Computed values

Crystal  Symmetry  System  Theory  Remark  Result
nickel monosilicide  Pnma  interstitial Pd (Pd_i) diffusion, axes b < a < c  r2SCAN meta-GGA  not checked against measurements  migration barrier (along [010]) 2.59 eV; migration barrier (within the (100) plane) 2.64 eV; migration barrier (in all three dimensions) 2.73 eV; solution energy at the highest saddle (against bulk Pd) 3.37 eV; energy of the true interstitial above the lowest form, where it takes a host atom's site 1.71 eV; migration barrier as a true interstitial, never resting on a host atom's site 1.38 eV
gallium(III) arsenide  -  point defect Bi_As, neutral  PBEsol (partly with r²SCAN force constants) + T-matrix and Boltzmann transport  the same calculation in r2SCAN missed its lab check  lattice thermal conductivity at 300 K (1e17 defects/cm³) 35.8 W/(m K); lattice thermal conductivity at 300 K (1e18 defects/cm³) 35.1 W/(m K); lattice thermal conductivity at 300 K (1e19 defects/cm³) 30.9 W/(m K); lattice thermal conductivity at 300 K (1e20 defects/cm³) 20.7 W/(m K); lattice thermal conductivity at 300 K (1e21 defects/cm³) 9.21 W/(m K)
S site substituted by O2 in free-standing 2D 1T-HfS2  -  -  rev-vdW-DF2  not checked against measurements  formation energy when neutral (from O2 gas and α-S) -3.82 eV
the reaction Al(CH3)3* + RuF5* → Al(CH3)3F* + RuF4* on Al-terminated RuAl(100)  -  -  rev-vdW-DF2  DFT didn't follow the whole path  Ru-F distance in the transition state (breaking bond) 2.44 Å; Al-F distance in the transition state (forming bond) 4.72 Å; magnitude of the transition state's imaginary frequency (rigid slab) 290 cm-1; net Bader charge on the adsorbate in the transition state -3.60 e; zero-point correction to the forward barrier -0.05 eV
lone zirconium adatom on Zr(0001)  -  -  transition-state theory on r²SCAN+rVV10 with PBEsol's prefactor  this method missed its lab check on barriers; the slab's magnetism may be an artefact  rate per path of hopping in the easiest direction (25 °C) 6.7e+10 s⁻¹
Cu (111), bare  -  reaction Hf(OtBu)4 → Hf(OtBu)3* + OtBu* (Hf(OtBu)4 = tetrakis(tert-butoxo)hafnium) at a full inhibitor layer of butanethiol (bound by BuSH → C4H9S* + ½ H2; 6.1 per nm²), 1.48 nm² cell  rev-vdW-DF2//r²SCAN+rVV10  not checked against measurements; a product has no bond to the surface, and might desorb; a surface atom is drawn up, over an unknown barrier; includes a rearrangement of the surface; the inhibitors move aside, over an unknown barrier  reaction energy (from the separated reactants to the adsorbed products) 1.82 eV
adsorbate-free Si0.5Ge0.5(100) with p(2×2) dimer buckling  -  AsH3 adsorbed, 1.22 nm² cell  r²SCAN+rVV10  one random arrangement of the alloy  change in the cell's dipole moment on adsorption (positive if its positive end points outward) 0.46 e Å; zero-point correction to the adsorption energy 0.07 eV; harmonic entropy of adsorption (250 °C, 1 bar) -141 J/(mol K)
substitutional Ag at the Co site 0.9 Å below the Co/Si-terminated CoSi(100) surface  -  Ag relaxes off the site  RPBE on rescaled rev-vdW-DF2 geometries  the same calculation in rev-vdW-DF2 missed its lab check on pure metals  segregation energy (from the like site 4.3 Å deep, negative if this site is favored) -1.72 eV
model SiOCH: methylated a-SiO2, 2.8 Si-CH3 nm⁻², 1.4 OH nm⁻²  -  reaction O-H* + Ru(dmbd)(CO)3 → O-Ru(CO)3(dmbd·H)* (Ru(dmbd)(CO)3 = tricarbonyl(2,3-dimethylbutadiene)ruthenium) at a full inhibitor layer of bis(dimethylamino)dimethylsilane (bound by SiMe2(NMe2)2 + H* → SiC4H12N* + C2H7N; 0.7 per nm²), 1.45 nm² cell, gas at 10 Pa  transition-state theory on r²SCAN+rVV10  not checked against measurements; one patch of a glass that a learned potential made; the slab may have a lower form; with estimated vibrations  log10 of the prefactor of the reaction from the adsorbed state in s⁻¹ (250 °C) 11.9; log10 of the rate constant of the reaction from the adsorbed state in s⁻¹ (250 °C) -18.3
low-density a-InGaZnO4 (ρ = 4.75 g/cm³)  -  Ga atom (bonded to 4 O; 2.96 Å from the defect) at interstitial H (charge -1; as H on metal; nearest metals Zn at 1.6 Å, In at 2.1 Å, Zn at 2.1 Å, Ga at 3.0 Å and In at 3.2 Å)  r2SCAN meta-GGA  such values missed their lab check; a learned potential made the glass; usually not the lowest form at this charge  quadrupole coupling C_Q of ⁷¹Ga -15.8 MHz; field-gradient asymmetry η 0.82
the reaction Ti(NH2)I2* → Ti(NH2)I* + I* on N/Ti-terminated TiN(100)  -  -  RPBE//rev-vdW-DF2  -  activation barrier from the adsorbed reactant 0.57 eV
otherwise Cl-terminated Si(001)-(2×1)  -  reaction Br* + H* → HBr(g) (recombinative desorption) at the two atoms of one dimer (Si-Br and Si-H), 2.36 nm² cell  transition-state theory on rev-vdW-DF2//r²SCAN+rVV10  r2SCAN+rVV10 missed its lab check on barriers; the products lie above the transition state; the saddle may be that of another motion  log10 of the rate constant of crossing the barrier in s⁻¹ (400 °C) -3.3; log10 of the rate constant of crossing the barrier in s⁻¹ (600 °C) 0.6; log10 of the rate constant of crossing the barrier in s⁻¹ (800 °C) 3.1; log10 of the rate constant of crossing the barrier in s⁻¹ (1000 °C) 4.9
one Sr atom on free-standing graphene with a V_1 defect (single C vacancy)  -  -  r²SCAN+rVV10  not checked against measurements  barrier to pass through the sheet from where it lands 7.18 eV
one Al atom on free-standing pristine monolayer 1H-WSe2, at 6% biaxial tension  -  at the transition state for passing through  r²SCAN+rVV10  -  distance from the sheet's mid-plane 2.58 Å; Bader charge of Al 1.45 e; Hirshfeld moment of Al 0.44 μB; net spin moment 1 μB; shortest Al-Se distance 2.41 Å; shortest Al-W distance 2.78 Å
amorphous Al2O3 with 7.2 OH per nm²  -  MoO2Cl2 adsorbed on a full inhibitor layer of butylamine (bound by BuNH2 + OH* → C4H10N* + H2O; 3.6 per nm²), 1.11 nm² cell  rev-vdW-DF2//r²SCAN+rVV10  not checked against measurements; one patch of a glass that a learned potential made; the slab has a lower form  molecular adsorption energy (negative if bound) -0.77 eV
copper impurity at the Σ5 (210)[001] symmetric tilt boundary in fcc rhodium  -  substituting for Rh, 6.19 solute atoms per nm²  r²SCAN + Landauer transport  this method missed its lab check on pure metals' clean boundaries; may not be converged  specific resistance added to the clean boundary's 0.256 fΩ m²; specific resistance 0.565 fΩ m²; mean electron reflection probability 57.1 %; Landauer conductance per area 1.011 ×10¹⁵ S/m²
amorphous indium-gallium oxide (1:5 In:Ga)  -  O atom (bonded to 3 Ga at 1.85 to 2.02 Å), defect-free, quenched sample 2  LAK on r²SCAN geometries  such values missed their lab check; a learned potential made the glass  quadrupole coupling C_Q of ¹⁷O 5.21 MHz
adsorbed CH4 on the Si termination of C49-TiSi2(021) (indexed with a < c < b)  -  -  rev-vdW-DF2  -  zero-point energy change on adsorption 0.02 eV; net Bader charge on the adsorbate -0.02 e; work function change on adsorption (one adsorbate per 1.36 nm²) -0.03 eV; highest harmonic wavenumber of the adsorbate 3056 cm-1
an isolated pair of neutral H and Rh atoms  -  lowest electronic state found, head-on collision, by centre-of-mass energy  scalar-relativistic LDA  not checked against measurements  distance of closest approach (at 1000 eV) 0.1903 Å; distance of closest approach (at 3000 eV) 0.1021 Å
Ir(111) slab, initially bare, with N surface coverage of 3.9 atoms per square nanometre  -  reaction N(g) → N(surface), 0.76 nm² cell  r²SCAN+rVV10  this method missed its lab check  mean reaction energy (from zero up to this coverage) -5.04 eV
indium(III) arsenide  F-43m  substitutional S on the As site at the (111) intrinsic stacking fault, charge +1, relative to its site in the bulk on the polar fault's lower-energy side  r²SCAN (VASP)  not checked against measurements; uncertain by about 0.005 eV from the potential step across the fault  site energy (0.4 Å from the fault's middle towards the anion face, in hexagonal stacking) -0.002 eV; site energy (3.1 Å from the fault's middle towards the cation face, in hexagonal stacking) -0.009 eV; site energy (4.0 Å from the fault's middle towards the anion face, in cubic stacking) 0.024 eV; site energy (11.1 Å from the fault's middle towards the anion face, in cubic stacking) 0.029 eV
amorphous indium-gallium oxide (3:1 In:Ga)  -  In atom (neighbours O at 2.13, 2.15, 2.16, 2.16, 2.17 and 2.60 Å; nearest metal Ga at 2.97 Å; 4.24 Å from the defect) at an O vacancy (charge +1; the missing O was bonded to 2 In and 1 Ga; nearest metals Ga at 1.8 Å, In at 2.1 Å, In at 2.7 Å, In at 2.9 Å and In at 3.7 Å)  HSE06 on r²SCAN geometries  a learned potential made the glass; this form is never the stable one in HSE06  net s spin on the atom (in its PAW sphere) 0.002 electrons; net p spin on the atom (in its PAW sphere) 0.000 electrons; net d spin on the atom (in its PAW sphere) 0.001 electrons
BP  F-43m  Se on P's site at the coherent twin boundary on (111), a rotation twin, charge +1, relative to its site in the bulk on the polar fault's lower-energy side  PBEsol on rescaled r²SCAN geometries (VASP)  not checked against measurements; uncertain by about 0.005 eV from the potential step across the fault  site energy (1.0 Å from the fault's middle towards the cation face, in hexagonal stacking) 0.013 eV; site energy (1.6 Å from the fault's middle towards the anion face, in cubic stacking) 0.017 eV; site energy (4.3 Å from the fault's middle towards the anion face, in cubic stacking) -0.004 eV
CHNH* → CNH* + H* on Ru/Si-terminated RuSi(110) with the CsCl structure  -  -  harmonic transition-state theory on optB88-vdW//rev-vdW-DF2  the same calculation in rev-vdW-DF2 missed its lab check on barriers  log10 of the forward rate constant in s⁻¹ (200 °C) 4.4; log10 of the forward rate constant in s⁻¹ (300 °C) 5.9; log10 of the forward rate constant in s⁻¹ (400 °C) 6.9; log10 of the backward rate constant in s⁻¹ (300 °C, per site at unit coverages) 4.1
Ga2O3 (amorphous)  -  Ga atom (neighbours O at 1.87, 1.88, 2.09 and 2.10 Å; H at 1.62 Å; nearest metal Ga at 3.03 Å; 1.62 Å from the defect) at an O vacancy holding two H (charge 0; as two H on metals; the missing O was bonded to 3 Ga; nearest metals Ga at 1.8 Å, Ga at 1.8 Å, Ga at 2.5 Å, Ga at 3.1 Å and Ga at 3.5 Å)  r2SCAN meta-GGA  not checked against measurements; a learned potential made the glass; with the core hole its sign may differ  initial-state Ga 1s binding-energy shift (relative to its element's mean in the defect-free film) 0.83 eV; initial-state Ga 1s binding-energy shift (relative to the same atom without the defect) 0.41 eV
amorphous WO3 with 4.1 OH per nm² (a model of tungsten's native oxide)  -  reaction OH* + BuPO3H2 → O2P(OH)Bu* + H2O (BuPO3H2 = butylphosphonic acid), 1.46 nm² cell, gas at 10 Pa  transition-state theory on rev-vdW-DF2//r²SCAN+rVV10  this method missed its lab check on sticking probabilities; an upper limit; from a constrained structure, not a true saddle; one patch of a glass that a learned potential made; with estimated vibrations  Arrhenius activation energy of the reaction from the adsorbed state (250 °C) 1.13 eV; log10 of the rate constant of the reaction from the adsorbed state in s⁻¹ (250 °C) 1.1; log10 of the reaction probability per collision (250 °C) -3.7
pseudomorphic Os on Mo(110)  -  -  r²SCAN+rVV10  -  lower principal misfit strain (positive if stretched) (against its own hcp (0001)) -6.0 %; higher principal misfit strain (positive if stretched) (against its own hcp (0001)) 15.1 %; biaxial misfit strain (positive if stretched) (against bcc (110) at the same volume per atom) 3.7 %
the Ta-terminated rock-salt TaN(111) / C11b MoSi2(110) junction  -  listed from the bottom up, matched at 7:3 surface cells, strained by up to 2.6%, each crystal's close-packed rows turned from the last one's by 19°  r2SCAN meta-GGA  an idealized interface  net Bader charge per area of the lower TaN 3.7 e/nm²; net Bader charge per area of the upper MoSi2 -3.7 e/nm²
hydroxylated (-111) surface of monoclinic ZrO2 with 2.3 terminal OH/nm², 2.3 bridging OH/nm² and 2.3 H2O/nm²  -  band of the wag of OH2 bonded to Zr (mixed with the rock of OH2 bonded to Zr; 3 modes per cell), 1.3 nm² cell  rev-vdW-DF2  not checked against measurements  infrared intensity (per cell, field normal to the surface) 190 km/mol
amorphous mixed oxide of indium, gallium and zinc in the atomic proportions 1:1:2  -  O atom (bonded to 2 Ga and 1 Zn; 2.68 Å from the defect) at interstitial H (charge -1; as H on metal; nearest metals Ga at 1.6 Å, Zn at 2.1 Å, Ga at 2.6 Å, Zn at 2.7 Å and Ga at 3.1 Å)  LAK on r²SCAN geometries  such values missed their lab check; a learned potential made the glass; usually not the lowest form at this charge  quadrupole coupling C_Q of ¹⁷O 4.68 MHz
atomic Cl adsorbed on bare bixbyite Y2O3(111)  -  coverage 0.52 per nm²  r²SCAN+rVV10  the gap nearly closes, so it's sensitive to the cell and method  shortest bond from adsorbate Cl to surface Y 2.84 Å
the reaction SiHF2* → SiHF* + F* on Mo(111)  -  -  RPBE//rev-vdW-DF2  not checked against measurements  reaction energy (each species adsorbed separately) -0.25 eV